MACE-MPA-0 (machine-learned potential) gives InBN2 (space group P3m1) (under an applied pressure of 4 GPa) a cell volume per atom of 10 Å^3/atom.
DFT-PBE predicts that Zr2CrB2 (space group P4/mbm) (moments aligned ferromagnetically) has a cell volume per atom of 13 Å^3/atom.
SevenNet-l3i5 (machine-learned potential) predicts that Cu2CdSnO4 (space group P-3m1) has a B_0 of 94 GPa.
DFT-PBEsol predicts that vacancy-ordered double perovskite Rb2PtCl6 has a D_calc of 3.980 g/cc, an average nearest-neighbor distance of 2.581 Å, a length of lattice vector a of 9.884 Å and an average distance from the Rb site to its 12 nearest neighbors of 3.498 Å. Experiment gives Rb2PtCl6 (Fm-3m) a density of 3.94 g/cm³ (290.65 K) and a = 9.88 Å (K2PtCl6 type).